Compound  Symmetry  System  Method  c lattice constant [Å]  Theoretical density [g/cc]  Mean nearest-neighbour (NN) spacing [Å]  Shortest bond length from Si to its first coordination sphere [Å]  Longest center-to-vertex distance in the Si coordination polyhedron [Å]  Mean ε_trans [%]
Co3NiSi4  R3  +3% uniaxial strain along [1-100]  DFT-PBE  7.668  6.484  2.329  2.315  2.838  -0.805